Calculated properties

At the ωB97M-V//ωB97X-D3(BJ) level, the gas-phase dissociative electron attachment e⁻ + c-C3F6 → C3F5⁻ (SMILES F[C]1C(F)(F)C1(F)F) + F (parent molecule: hexafluorocyclopropane) (remark: not checked against measurements) shows a thermodynamic threshold energy at 0 K of 2.27 eV.

According to r²SCAN + harmonic transition-state theory, a Si dangling bond (backed by two Si and one O) near the interface of SiO2 on Si(001) (model 3) (0.7 Å into the Si from interface 2, total charge 0, reaction: Si• + H2 → Si-H + H) (remark: one path at one site in one model; the released atom ends up bonded, not free; only H's modes are counted; no tunnelling; the same calculation in HSE06 missed its lab check) has a forward H/D kinetic isotope effect at 125 °C of 4.7, a forward H/D kinetic isotope effect at 400 °C of 2.9, a k_r,H/k_r,D at 125 °C of 3.7 and a k_r,H/k_r,D at 400 °C of 2.2.

According to DFT-r2SCAN, an O atom (bonded to 2 In and 1 Ga; 3.84 Å from the defect) at an O vacancy (charge +2; the missing O was bonded to 3 In and 1 Zn; nearest metals Zn at 1.7 Å, In at 2.2 Å, In at 2.3 Å, Ga at 3.1 Å and Ga at 3.3 Å) in amorphous InGaZnO4 (remark: such values missed their lab check; a learned potential made the glass; includes a lasting rearrangement of the glass) has a nuclear quadrupole coupling constant C_Q of ¹⁷O of 4.37 MHz and an EFG asymmetry parameter η of 0.39.

According to optB88-vdW//rev-vdW-DF2, the reaction dmap* → CH3N(CH3)CH2C(CH3)O* + H* on Si-terminated NiSi2(111) (dmap: 1-dimethylamino-2-propoxide) (remark: not checked against measurements) has a reaction energy with each species adsorbed separately of 0.57 eV.